Compound & Space group & System & Method & Remark & Result & experiment \\
\hline
ordered PbZr$_{0.2}$Ti$_{0.8}$O$_3$ & #35 & - & G0W0 with spin-orbit coupling & - & theoretical band gap 3.58 eV & - \\
FeCoSn$_2$ & #10 & - & r2SCAN & - & density 8.26 g/cm³; energy above competing phases 178 meV/atom; cohesive energy 3.91 eV/atom; states at Fermi level 0.38 per eV per atom & - \\
Ag$_2$CdSiTe$_3$Se(11$\bar{2}$) slab & #8 & - & r²SCAN+rVV10 & - & surface energy 0.42 J/m² & - \\
BaNi$_2$(AsO$_4$)$_2$ & #148 & - & r²SCAN+U & - & energy of formation -1.84 eV per atom & - \\
KInTe$_2$ & #140 & - & G0W0@r²SCAN (with r²SCAN's spin-orbit coupling added) & - & theoretical least direct gap by G0W0 with spin-orbit coupling 2.40 eV; theoretical excess of the least direct gap over the band gap by G0W0 with spin-orbit coupling 0.36 eV & - \\
AsSe$_2$ & #5 & - & r2SCAN & - & electronic permittivity 9.44 & - \\
alpha-CdSO4 & Pmn21 & - & r²SCAN+rVV10 & - & density 4.82 g/cm³; energy above competing phases -111 meV/atom; cohesive energy 4.22 eV/atom & density 4.691 g/cm³ (orthorhombic) \\
Sc$_3$InS$_6$ & #146 & neutral point defect V$_\text{S}$ & r2SCAN & - & change of the net moment by a vacancy 0.00 μB & - \\
Sr$_3$Rh$_2$Sb$_3$ & #63 & - & r²SCAN+rVV10 & - & net moment 0.00 μB per atom & - \\
Pb$_7$MnSn$_8$Te$_{16}$ & #8 & - & r2SCAN & - & volume 33.4 Å³ per atom & - \\
Cd16FeSi15N32 & P1 & - & r2SCAN & - & density 5.92 g/cm³; energy above competing phases 49 meV/atom; cohesive energy 4.49 eV/atom & - \\
SrGa$_2$Se$_4$ & #66 & - & r2SCAN & - & energy of formation -1.24 eV per atom & - \\
ZrGe$_2$O$_6$(11$\bar{1}$) slab & #15 & - & r2SCAN & - & surface energy 0.83 J/m² & - \\
ZrRuAs & P-62m & (11-21) surface & r2SCAN & - & surface energy 1.47 J/m² & - \\
NaEu2Zn & P4/mmm & - & r²SCAN+rVV10 & - & bulk modulus 18 GPa & - \\
Ba$_2$YCoO$_5$ & #14 & - & r²SCAN+U & - & volume 16.6 Å³ per atom & - \\
Ac$_6$OsO$_{12}$ & #148 & - & r2SCAN & - & bulk modulus 116 GPa & - \\
YHf$_2$N$_3$(10$\bar{1}$) slab & #12 & - & r2SCAN & - & surface energy 1.51 J/m² & - \\
ThFeAl4 & Cmcm & - & r2SCAN & - & shear modulus 61 GPa; Young's modulus 151 GPa & - \\
BaTb$_2$NiO$_5$ & #71 & - & a search for hops corrected in HSE06 (with a learned potential, which alone relaxed some or all structures) & here with no correction for the supercell's size & migration barrier for interstitial Cu along the easiest path, by HSE06 1.372 eV & - \\
MnRu$_4$Ga$_3$ & #229 & - & r2SCAN & - & net moment 0.35 μB per atom & - \\
ScAl$_7$C$_{32}$N$_{16}$H$_{32}$Br$_{24}$ & #5 & - & r²SCAN+D4 & - & energy of formation -0.41 eV per atom & - \\
Co$_{12}$Ga$_3$Ge & #166 & - & r2SCAN & - & energy of the cheapest swap of two unlike atoms -0.12 eV & - \\
CoNi8 & I4/mmm & (301) surface & RPBE & - & adsorption energy of whole N2 in RPBE -0.17 eV & - \\